DFT results

[DFT (r2SCAN)] In-Ga-Zn oxide (amorphous, 3:1:1 metal atomic ratio), In atom (bonded to 6 O; 3.96 Å from the defect) at interstitial H (charge -1; as H on metal; nearest metals Zn at 1.7 Å, In at 1.9 Å, Zn at 2.5 Å, Ga at 3.0 Å and In at 3.1 Å) (remark: such values missed their lab check, which had only other elements; a learned potential made the glass; usually not the lowest form at this charge): quadrupole coupling constant C_Q of ¹¹⁵In = -179 MHz, η_Q = 0.16